Q: What does PBEsol give for polar o-ZrO₂ co-doped on the cation sublattice with Y (6.25%) and Nb (6.25%) ((001) film at +2% biaxial strain, one quasi-random Zr28Y2Nb2O64 cell) (remark: not checked against measurements)?
A: The a is 5.367 angstrom, the lattice parameter b is 5.160 angstrom and the unit-cell dimension along the c axis is 5.021 angstrom.